rVV10 gives SnWS3Se (R3m, #160) an E_form of -0.37 eV/atom. SevenNet-l3i5 (machine-learned potential) gives SiGeC2 (P3m1, #156) (at 8 GPa) an atomic volume of 10.9 Å^3/atom. DFT (PBEsol) predicts that LiTiPb2O6 (R3, #146) has an E_form of -1.75 eV/atom. DFT (r2SCAN) predicts that FeRu6Sb (P4/mmm, #123) has a DOS within ~0.2 eV of E_F of 1.035 states/eV per atom. DFT (PBEsol) gives U3Ru2NiAl3 (P-62m, #189) a total magnetic moment per atom of 0.50 μB per atom. MACE-MPA-0 (machine-learned potential) gives Zr4HfCrN6 (C2/m) an E_form of -1.31 eV/atom. WC gives SrZrIrAl (F-43m, #216) a softest optical mode frequency at q = 0 (negative if unstable) of 112.2 cm-1. PET-MAD-S 1.6 (machine-learned potential) predicts that Zr2Pd2InP (I-42d, #122) (biaxial ε_∥ = +0.75%, (100) plane) has a strain energy per atom of 0.952 meV per atom and a mean in-plane stress (negative in compression) of 1.048 GPa.